Relaxed structures from a DFT study of Cu(P(CH3)3) adsorbed on Al-terminated θ-CuAl2(001) precovered with 10.9 Al per nm²

They can include metastable forms and reference structures, such as a clean host or a free molecule. Learned potentials proposed many of the starting structures, and made any amorphous part.

A slab (Al100C3Cu31H9P), relaxed in rev-vdW-DF2 with the first 60 atoms held:
144
Lattice="13.5152 0 0 0 13.5152 0 0 0 27.5" pbc="T T F"
Al 2.275 0.068 6
Al 5.474 0.428 6
Al 13.447 2.275 6
Al 3.131 2.635 6
Al 7.681 2.771 6
Al 10.88 3.131 6
Al 5.338 4.978 6
Al 8.537 5.338 6
Al 13.087 5.474 6
Al 2.771 5.834 6
Al 10.744 7.681 6
Al 0.428 8.041 6
Al 4.978 8.177 6
Al 8.177 8.537 6
Al 2.635 10.384 6
Al 5.834 10.744 6
Al 10.384 10.88 6
Al 0.068 11.24 6
Al 8.041 13.087 6
Al 11.24 13.447 6
Cu 0 0 7.218
Cu 9.461 1.352 7.218
Cu 5.406 2.703 7.218
Cu 1.352 4.055 7.218
Cu 10.812 5.406 7.218
Cu 6.758 6.758 7.218
Cu 2.703 8.109 7.218
Cu 12.164 9.461 7.218
Cu 8.109 10.812 7.218
Cu 4.055 12.164 7.218
Al 3.987 0.924 8.435
Al 7.186 1.284 8.435
Al 11.736 1.419 8.435
Al 1.419 1.779 8.435
Al 9.393 3.627 8.435
Al 12.591 3.987 8.435
Al 3.627 4.122 8.435
Al 6.826 4.482 8.435
Al 1.284 6.33 8.435
Al 4.482 6.69 8.435
Al 9.033 6.826 8.435
Al 12.232 7.186 8.435
Al 6.69 9.033 8.435
Al 9.889 9.393 8.435
Al 0.924 9.529 8.435
Al 4.122 9.889 8.435
Al 12.096 11.736 8.435
Al 1.779 12.096 8.435
Al 6.33 12.232 8.435
Al 9.529 12.591 8.435
Cu 0 0 9.653
Cu 9.461 1.352 9.653
Cu 5.406 2.703 9.653
Cu 1.352 4.055 9.653
Cu 10.812 5.406 9.653
Cu 6.758 6.758 9.653
Cu 2.703 8.109 9.653
Cu 12.164 9.461 9.653
Cu 8.109 10.812 9.653
Cu 4.055 12.164 9.653
Al 2.283 0.034 10.822
Al 5.478 0.42 10.841
Al 13.451 2.28 10.825
Al 3.15 2.606 10.793
Al 10.873 3.146 10.841
Al 5.333 4.983 10.822
Al 8.518 5.293 10.817
Al 13.114 5.497 10.794
Al 0.435 8.035 10.804
Al 5.008 8.211 10.789
Al 8.184 8.522 10.805
Al 2.601 10.385 10.822
Al 10.399 10.896 10.81
Al 8.004 13.11 10.825
Al 11.249 13.437 10.835
Al 7.667 2.735 10.906
Al 2.739 5.856 10.858
Al 10.775 7.663 10.871
Al 5.862 10.792 10.854
Al 0.03 11.238 10.891
Cu 5.419 2.708 12.141
Cu 1.392 4.034 12.115
Cu 10.826 5.414 12.12
Cu 6.764 6.745 12.05
Cu 2.722 8.113 12.12
Cu 12.144 9.455 12.141
Cu 8.096 10.804 12.118
Cu 4.051 12.133 12.125
Cu 9.466 1.379 12.158
Cu 0.02 13.506 12.151
Al 11.804 1.511 13.026
Al 1.661 1.688 12.982
Al 3.664 4.216 13.009
Al 9.841 9.305 13.024
Al 4.281 9.837 13
Al 9.558 12.572 13.019
Al 12.671 4.058 13.07
Al 4.55 6.719 13.089
Al 8.971 6.775 13.109
Al 12.473 7.105 13.148
Al 1.718 11.968 13.111
Al 4.219 0.833 13.239
Al 6.828 4.548 13.171
Al 6.823 8.894 13.222
Al 0.883 9.366 13.191
Al 7.164 1.27 13.288
Al 9.422 3.681 13.277
Al 12.127 11.764 13.301
Al 6.344 12.242 13.279
Al 1.494 6.254 13.397
Al 9.627 1.332 14.847
Al 10.936 5.575 14.771
Al 12.023 9.338 14.776
Al 8.206 10.691 14.841
Al 3.894 12.064 14.838
Al 0.066 0.353 14.884
Al 1.391 3.731 14.877
Al 2.953 8.237 14.87
Al 4.875 2.915 15.063
Al 12.22 2.801 15.349
Al 2.718 1.167 15.437
Al 7.509 3.093 15.37
Al 3.57 5.533 15.394
Al 5.538 9.87 15.4
Al 8.219 5.701 15.54
Al 5.84 7.153 15.511
Al 9.575 8.144 15.458
Al 1.624 10.544 15.49
Al 10.33 12.286 15.535
Cu 9.874 3.653 15.918
Al 12.788 11.587 16.061
P 10.187 3.559 18.151
H 12.49 4.311 18.318
H 11.495 1.524 18.371
H 11.344 5.661 18.505
H 9.761 1.215 18.614
C 10.581 1.91 18.846
C 11.543 4.616 18.785
H 7.89 3.459 18.942
H 8.499 5.13 18.917
C 8.759 4.092 19.172
H 10.724 1.959 19.936
H 11.632 4.539 19.879
H 8.988 4.026 20.247

A slab (Al100C3Cu31H9P), relaxed in rev-vdW-DF2 with the first 60 atoms held:
144
Lattice="13.5152 0 0 0 13.5152 0 0 0 27.5" pbc="T T F"
Al 2.275 0.068 6
Al 5.474 0.428 6
Al 13.447 2.275 6
Al 3.131 2.635 6
Al 7.681 2.771 6
Al 10.88 3.131 6
Al 5.338 4.978 6
Al 8.537 5.338 6
Al 13.087 5.474 6
Al 2.771 5.834 6
Al 10.744 7.681 6
Al 0.428 8.041 6
Al 4.978 8.177 6
Al 8.177 8.537 6
Al 2.635 10.384 6
Al 5.834 10.744 6
Al 10.384 10.88 6
Al 0.068 11.24 6
Al 8.041 13.087 6
Al 11.24 13.447 6
Cu 0 0 7.218
Cu 9.461 1.352 7.218
Cu 5.406 2.703 7.218
Cu 1.352 4.055 7.218
Cu 10.812 5.406 7.218
Cu 6.758 6.758 7.218
Cu 2.703 8.109 7.218
Cu 12.164 9.461 7.218
Cu 8.109 10.812 7.218
Cu 4.055 12.164 7.218
Al 3.987 0.924 8.435
Al 7.186 1.284 8.435
Al 11.736 1.419 8.435
Al 1.419 1.779 8.435
Al 9.393 3.627 8.435
Al 12.591 3.987 8.435
Al 3.627 4.122 8.435
Al 6.826 4.482 8.435
Al 1.284 6.33 8.435
Al 4.482 6.69 8.435
Al 9.033 6.826 8.435
Al 12.232 7.186 8.435
Al 6.69 9.033 8.435
Al 9.889 9.393 8.435
Al 0.924 9.529 8.435
Al 4.122 9.889 8.435
Al 12.096 11.736 8.435
Al 1.779 12.096 8.435
Al 6.33 12.232 8.435
Al 9.529 12.591 8.435
Cu 0 0 9.653
Cu 9.461 1.352 9.653
Cu 5.406 2.703 9.653
Cu 1.352 4.055 9.653
Cu 10.812 5.406 9.653
Cu 6.758 6.758 9.653
Cu 2.703 8.109 9.653
Cu 12.164 9.461 9.653
Cu 8.109 10.812 9.653
Cu 4.055 12.164 9.653
Al 2.275 0.025 10.839
Al 5.478 0.42 10.826
Al 13.462 2.296 10.824
Al 3.15 2.608 10.768
Al 10.892 3.145 10.792
Al 5.328 4.999 10.817
Al 8.519 5.318 10.816
Al 13.095 5.481 10.816
Al 0.408 7.997 10.815
Al 4.998 8.21 10.809
Al 8.207 8.521 10.818
Al 2.597 10.395 10.804
Al 10.396 10.888 10.83
Al 8.007 13.105 10.801
Al 11.248 13.448 10.845
Al 7.657 2.744 10.866
Al 2.738 5.856 10.869
Al 10.794 7.661 10.897
Al 5.846 10.784 10.881
Al 0.027 11.262 10.89
Cu 9.449 1.364 12.114
Cu 5.424 2.736 12.124
Cu 1.379 4.065 12.11
Cu 10.81 5.39 12.111
Cu 6.777 6.776 12.062
Cu 2.705 8.096 12.124
Cu 12.135 9.463 12.142
Cu 8.103 10.813 12.117
Cu 4.013 12.148 12.15
Cu 0.007 0.046 12.171
Al 1.71 1.741 12.926
Al 11.77 1.627 13.011
Al 9.286 3.659 13.027
Al 3.647 4.195 13.026
Al 0.933 9.546 12.987
Al 4.193 9.858 13.046
Al 9.52 12.619 13.037
Al 4.557 6.702 13.101
Al 8.999 6.796 13.128
Al 9.86 9.343 13.121
Al 4.263 0.856 13.222
Al 12.688 4.154 13.165
Al 6.766 4.614 13.211
Al 6.742 8.945 13.187
Al 6.38 12.33 13.216
Al 7.19 1.363 13.317
Al 12.271 7.093 13.295
Al 12.082 11.82 13.271
Al 1.69 12.121 13.319
Al 1.346 6.289 13.363
Al 0.072 0.589 14.828
Al 9.659 1.44 14.834
Al 2.891 8.119 14.833
Al 12.25 9.448 14.754
Al 8.173 10.776 14.803
Al 3.983 12.069 14.821
Al 5.208 2.922 14.922
Al 1.36 3.716 14.879
Al 10.681 5.19 14.851
Al 2.817 1.395 15.373
Al 12.135 2.857 15.435
Al 7.909 3.482 15.401
Al 3.547 5.442 15.409
Al 10.094 7.854 15.427
Al 5.573 9.956 15.413
Al 1.429 10.226 15.461
Al 10.325 12.346 15.53
Al 5.561 7.293 15.621
Al 8.012 6.133 15.668
Cu 1.778 12.634 15.944
Al 12.823 11.784 16.005
H 4.163 0.754 18.184
H 4.687 12.566 18.174
P 2.265 12.746 18.154
C 3.962 13.273 18.605
H 1.309 1.403 18.652
H 2.777 10.432 18.679
H 0.156 0.091 18.99
H 1.062 10.803 18.984
C 1.207 0.399 19.088
C 2.088 11.182 19.095
H 4.087 13.305 19.698
H 1.484 0.429 20.153
H 2.311 11.33 20.163

A slab (Al100C3Cu31H9P), relaxed in rev-vdW-DF2 with the first 60 atoms held:
144
Lattice="13.5152 0 0 0 13.5152 0 0 0 27.5" pbc="T T F"
Al 2.275 0.068 6
Al 5.474 0.428 6
Al 13.447 2.275 6
Al 3.131 2.635 6
Al 7.681 2.771 6
Al 10.88 3.131 6
Al 5.338 4.978 6
Al 8.537 5.338 6
Al 13.087 5.474 6
Al 2.771 5.834 6
Al 10.744 7.681 6
Al 0.428 8.041 6
Al 4.978 8.177 6
Al 8.177 8.537 6
Al 2.635 10.384 6
Al 5.834 10.744 6
Al 10.384 10.88 6
Al 0.068 11.24 6
Al 8.041 13.087 6
Al 11.24 13.447 6
Cu 0 0 7.218
Cu 9.461 1.352 7.218
Cu 5.406 2.703 7.218
Cu 1.352 4.055 7.218
Cu 10.812 5.406 7.218
Cu 6.758 6.758 7.218
Cu 2.703 8.109 7.218
Cu 12.164 9.461 7.218
Cu 8.109 10.812 7.218
Cu 4.055 12.164 7.218
Al 3.987 0.924 8.435
Al 7.186 1.284 8.435
Al 11.736 1.419 8.435
Al 1.419 1.779 8.435
Al 9.393 3.627 8.435
Al 12.591 3.987 8.435
Al 3.627 4.122 8.435
Al 6.826 4.482 8.435
Al 1.284 6.33 8.435
Al 4.482 6.69 8.435
Al 9.033 6.826 8.435
Al 12.232 7.186 8.435
Al 6.69 9.033 8.435
Al 9.889 9.393 8.435
Al 0.924 9.529 8.435
Al 4.122 9.889 8.435
Al 12.096 11.736 8.435
Al 1.779 12.096 8.435
Al 6.33 12.232 8.435
Al 9.529 12.591 8.435
Cu 0 0 9.653
Cu 9.461 1.352 9.653
Cu 5.406 2.703 9.653
Cu 1.352 4.055 9.653
Cu 10.812 5.406 9.653
Cu 6.758 6.758 9.653
Cu 2.703 8.109 9.653
Cu 12.164 9.461 9.653
Cu 8.109 10.812 9.653
Cu 4.055 12.164 9.653
Al 2.293 0.049 10.802
Al 5.49 0.418 10.818
Al 13.45 2.291 10.832
Al 3.147 2.623 10.795
Al 5.305 5.008 10.793
Al 8.525 5.282 10.782
Al 13.112 5.473 10.802
Al 10.791 7.672 10.842
Al 0.43 8.026 10.814
Al 5.001 8.186 10.836
Al 8.174 8.533 10.811
Al 2.611 10.39 10.821
Al 10.4 10.91 10.807
Al 8.022 13.117 10.832
Al 11.255 13.455 10.841
Al 7.676 2.703 10.86
Al 10.872 3.147 10.854
Al 2.74 5.866 10.869
Al 5.854 10.767 10.851
Al 0.034 11.249 10.871
Cu 5.397 2.715 12.107
Cu 1.405 4.035 12.136
Cu 10.841 5.41 12.114
Cu 6.771 6.734 12.109
Cu 2.715 8.127 12.121
Cu 12.141 9.467 12.128
Cu 8.084 10.838 12.128
Cu 4.078 12.14 12.12
Cu 0.025 13.509 12.137
Cu 9.475 1.398 12.175
Al 11.832 1.53 13.025
Al 1.67 1.685 12.977
Al 3.699 4.288 13.015
Al 6.951 4.413 12.957
Al 9.074 6.861 12.992
Al 9.85 9.378 13.03
Al 4.263 9.843 13.05
Al 9.581 12.598 13.028
Al 12.451 7.11 13.133
Al 0.867 9.489 13.119
Al 1.753 12.032 13.095
Al 4.22 0.846 13.204
Al 12.677 4.112 13.154
Al 6.39 12.361 13.23
Al 9.528 3.661 13.333
Al 4.583 6.823 13.262
Al 6.825 8.937 13.253
Al 12.139 11.752 13.299
Al 7.197 1.421 13.376
Al 1.441 6.239 13.363
Al 10.812 5.673 14.826
Al 2.673 8.222 14.783
Al 11.975 9.28 14.782
Al 3.906 12.127 14.821
Al 0.087 0.286 14.857
Al 9.66 1.329 14.89
Al 5.095 2.877 14.889
Al 1.381 3.704 14.891
Al 7.101 6.405 14.869
Al 8.222 10.735 14.865
Al 2.772 1.224 15.424
Al 12.294 2.695 15.391
Al 7.636 3.623 15.381
Al 9.394 8.106 15.387
Al 5.601 10.112 15.415
Al 3.392 5.509 15.451
Al 1.643 10.627 15.455
Al 10.344 12.297 15.547
Cu 10.034 3.579 15.886
Al 5.01 7.571 15.979
Al 12.769 11.516 16.056
P 10.082 3.933 18.093
H 9.17 6.177 18.235
H 12.012 5.386 18.316
H 7.911 4.948 18.494
H 12.45 3.682 18.582
C 8.948 5.222 18.734
H 8.633 2.131 18.829
C 11.694 4.45 18.797
H 10.346 1.644 18.854
C 9.649 2.459 19.094
H 9.057 5.342 19.823
H 11.623 4.603 19.884
H 9.694 2.678 20.171

A slab (Al100C3Cu31H9P), relaxed in rev-vdW-DF2 with the first 60 atoms held:
144
Lattice="13.5152 0 0 0 13.5152 0 0 0 27.5" pbc="T T F"
Al 2.275 0.068 6
Al 5.474 0.428 6
Al 13.447 2.275 6
Al 3.131 2.635 6
Al 7.681 2.771 6
Al 10.88 3.131 6
Al 5.338 4.978 6
Al 8.537 5.338 6
Al 13.087 5.474 6
Al 2.771 5.834 6
Al 10.744 7.681 6
Al 0.428 8.041 6
Al 4.978 8.177 6
Al 8.177 8.537 6
Al 2.635 10.384 6
Al 5.834 10.744 6
Al 10.384 10.88 6
Al 0.068 11.24 6
Al 8.041 13.087 6
Al 11.24 13.447 6
Cu 0 0 7.218
Cu 9.461 1.352 7.218
Cu 5.406 2.703 7.218
Cu 1.352 4.055 7.218
Cu 10.812 5.406 7.218
Cu 6.758 6.758 7.218
Cu 2.703 8.109 7.218
Cu 12.164 9.461 7.218
Cu 8.109 10.812 7.218
Cu 4.055 12.164 7.218
Al 3.987 0.924 8.435
Al 7.186 1.284 8.435
Al 11.736 1.419 8.435
Al 1.419 1.779 8.435
Al 9.393 3.627 8.435
Al 12.591 3.987 8.435
Al 3.627 4.122 8.435
Al 6.826 4.482 8.435
Al 1.284 6.33 8.435
Al 4.482 6.69 8.435
Al 9.033 6.826 8.435
Al 12.232 7.186 8.435
Al 6.69 9.033 8.435
Al 9.889 9.393 8.435
Al 0.924 9.529 8.435
Al 4.122 9.889 8.435
Al 12.096 11.736 8.435
Al 1.779 12.096 8.435
Al 6.33 12.232 8.435
Al 9.529 12.591 8.435
Cu 0 0 9.653
Cu 9.461 1.352 9.653
Cu 5.406 2.703 9.653
Cu 1.352 4.055 9.653
Cu 10.812 5.406 9.653
Cu 6.758 6.758 9.653
Cu 2.703 8.109 9.653
Cu 12.164 9.461 9.653
Cu 8.109 10.812 9.653
Cu 4.055 12.164 9.653
Al 2.275 0.025 10.839
Al 5.479 0.42 10.825
Al 13.461 2.296 10.824
Al 3.15 2.608 10.768
Al 10.892 3.145 10.792
Al 5.328 4.999 10.817
Al 8.519 5.319 10.816
Al 13.095 5.482 10.816
Al 0.408 7.998 10.816
Al 4.997 8.211 10.809
Al 8.207 8.521 10.818
Al 2.597 10.395 10.805
Al 10.397 10.888 10.83
Al 8.007 13.105 10.801
Al 11.248 13.448 10.845
Al 7.657 2.745 10.866
Al 2.738 5.857 10.869
Al 10.795 7.661 10.897
Al 5.846 10.784 10.881
Al 0.027 11.263 10.89
Cu 9.449 1.364 12.114
Cu 5.425 2.736 12.123
Cu 1.378 4.066 12.109
Cu 10.81 5.391 12.111
Cu 6.777 6.776 12.062
Cu 2.705 8.097 12.125
Cu 12.136 9.463 12.143
Cu 8.104 10.813 12.117
Cu 4.013 12.149 12.149
Cu 0.007 0.046 12.171
Al 1.711 1.741 12.924
Al 11.769 1.628 13.011
Al 9.287 3.659 13.027
Al 3.647 4.195 13.026
Al 0.934 9.547 12.99
Al 4.192 9.858 13.047
Al 9.519 12.62 13.038
Al 4.557 6.702 13.101
Al 8.999 6.798 13.128
Al 9.861 9.344 13.12
Al 4.264 0.856 13.221
Al 12.688 4.155 13.165
Al 6.767 4.614 13.21
Al 6.741 8.946 13.187
Al 6.379 12.33 13.217
Al 7.19 1.363 13.317
Al 12.271 7.094 13.295
Al 12.082 11.821 13.27
Al 1.69 12.123 13.319
Al 1.345 6.289 13.363
Al 0.073 0.592 14.826
Al 9.659 1.439 14.834
Al 2.89 8.119 14.833
Al 12.251 9.45 14.755
Al 8.174 10.776 14.803
Al 3.983 12.07 14.822
Al 5.21 2.922 14.921
Al 1.359 3.717 14.878
Al 10.681 5.192 14.851
Al 2.819 1.398 15.369
Al 12.133 2.858 15.435
Al 7.911 3.483 15.401
Al 3.547 5.442 15.409
Al 10.093 7.856 15.427
Al 5.573 9.957 15.413
Al 1.435 10.23 15.465
Al 10.326 12.345 15.529
Al 5.561 7.294 15.621
Al 8.012 6.134 15.668
Cu 1.778 12.639 15.945
Al 12.826 11.787 16.003
H 4.21 0.729 18.149
H 4.674 12.525 18.192
P 2.26 12.789 18.154
H 1.385 1.492 18.596
C 3.972 13.269 18.598
H 2.688 10.473 18.74
H 0.178 0.233 18.952
H 0.987 10.912 19.032
C 1.239 0.502 19.053
C 2.026 11.257 19.135
H 4.095 13.329 19.69
H 1.509 0.545 20.119
H 2.253 11.426 20.199
